Task: estimate the AM05 result for BaSr3Cu2As2O2 (space group Pm, #6) (remark: doubtful: it includes the strain energy of another functional's geometry).
Answer: formation energy referenced to the P21/m phases of Ba2CuAsO and Sr2CuAsO 17.37 meV per atom